First-principles data

## CrNaTe2 [P-3m1]
PET-OMat-S (machine-learned potential) results
V/N: 26.5 Å3/atom

## Al2InP3 [C2/m], at p = 0.5 GPa
PBEsol results
remark: doubtful
average electron effective mass: 0.21 mₑ

## GeH4 [I-43m]
GLLB-SC results
remark: doubtful
directionally averaged hole effective mass (harmonic mean): 1.616 mₑ

## Ru8Si [I4/mmm]
MN15-L results
N(E) within ~0.2 eV of E_F: 0.882 states/eV per atom